First-principles data

Crystal; Space group; Method; Bulk modulus [GPa]
YCuS2; P-421m; DFT-HSE06; 80
YTiAl4; F-43m; MACE-MPA-0 (machine-learned potential); 104
MgCd2HgTe4; Amm2; DFT-PBEsol; 40
KLiZnTe2; P3m1; SevenNet-l3i5 (machine-learned potential); 23